Calculated properties

Al4ZnSr3 [Pmmn] by r2SCAN meta-GGA → wavelength (dip in reflectance) 740 nm, reflectance (dip in reflectance) 51 %